Computed values

formula, case, method, remark, ε(+2/+1) − E_VBM of bixbyite In2O3 [eV], ε(+1/0) − E_VBM of bixbyite In2O3 [eV]
complex of one oxygen vacancy and one added sulfur atom near the boundary between an amorphous Al2O3 film and bixbyite-phase In2O3(001), "in the amorphous Al2O3, 0.1 Å away from interface 1", hybrid DFT (HSE06), one site in one model; a metastable level; this method missed its lab check, 2.38, 1.36